First-principles data

a-InGaZnO4 (cooling rate 270 K/ps), O atom (bonded to 2 Ga and 1 Zn; 1.57 Å from the defect) at interstitial H (charge -1; as a hydroxyl; nearest metals Ga at 2.3 Å, Ga at 2.6 Å, In at 2.9 Å, Ga at 2.9 Å and Zn at 3.0 Å); DFT-r2SCAN (remark: such values missed their lab check; a learned potential made the glass; metals trap two of the electrons, and in HSE06 such forms are almost never as stable as charge +1; includes a lasting rearrangement of the glass); quadrupole coupling C_Q of ¹⁷O -2.35 MHz; field-gradient asymmetry η 0.38